compound	symmetry	case	theory	heat of formation [eV per atom]	measured
KCs6O2I	Fm-3m, No. 225	-	DFT (r2SCAN)	-0.90	-
α-molybdenum trichloride	-	treated as non-magnetic	r2SCAN+D4	-1.12	MoCl3 (α, C2/m): formation enthalpy = -403.3 kJ/mol (298.15 K)
Bi3CuSm5	P-62m, No. 189	-	DFT (r2SCAN)	-0.83	-
Sr2ZnO2I2	P-3m1	-	r2SCAN+rVV10	-1.97	-
Mn2Se3	P63/mmc, No. 194	-	DFT (r2SCAN)	-0.72	-
spinel MgIn2O4	Fd-3m	-	DFT (r2SCAN)	-2.13	-
HeNaCl	F-43m, No. 216	-	PBE0	-1.10	-
GaPt2Sc	Pnma, No. 62	-	DFT (r2SCAN)	-1.05	-
NaSr2LaSe4	I4/mmm	-	DFT (r2SCAN)	-2.19	-
SnSr3Se4	R3m, No. 160	-	r2SCAN+rVV10	-1.91	-
LiSiBO4	P3121, No. 152	-	DFT (r2SCAN)	-2.72	-
CaSrSeS	P4mm, No. 99	-	DFT (r2SCAN)	-2.37	-
CrNaRbO4	P3, No. 143	-	DFT (r2SCAN)	-2.10	-
CdCs2TeI2	Imm2, No. 44	-	r2SCAN+rVV10	-1.18	-
AuCa2Sb	Fm-3m, No. 225	-	DFT (PBE)	-0.92	-
C2N2S2	C2/c	-	r2SCAN+D4	0.55	-
VNb3Rb4O12	I4mm, No. 107	-	r2SCAN+rVV10	-2.67	-
Cs2InGaCl6	Fm-3m	-	r2SCAN+rVV10	-1.75	-
NbCs3F8	I-42m, No. 121	-	DFT (r2SCAN)	-3.29	-
HfSeS	R3m, No. 160	-	DFT (PBE)	-1.46	-
CuRhTeSe3	P21	-	DFT (r2SCAN)	-0.32	-
Pb6SiO8	F-43m, No. 216	-	DFT (r2SCAN)	-1.60	-
CaBa3P2Cl2	Cm, No. 8	-	r2SCAN+rVV10	-1.96	-
arsenic	Pmmn, No. 59	-	DFT (r2SCAN)	0.05	As (yellow): formation enthalpy = 14.6 kJ/mol (relative to grey arsenic)
CsPbBiBr6	Pc	-	r2SCAN+rVV10	-1.19	-
CrMn3AgSe5	R3m, No. 160	-	DFT (r2SCAN)	-0.75	-
Mo2GdBaO6	P-1, No. 2	-	r2SCAN+U	-2.72	-
Ni3ZnAl2	P-3m1	no spin	DFT (r2SCAN)	-0.53	-
GeSiH2	P3m1	-	DFT (r2SCAN)	0.07	-
BeCaPH	P3m1, No. 156	-	r2SCAN+rVV10	-0.91	-
Ti2Pd4Ge3	Amm2	-	DFT (PBE)	-0.57	-
Th2N2Te	I4/mmm, No. 139	-	r2SCAN+rVV10	-2.12	-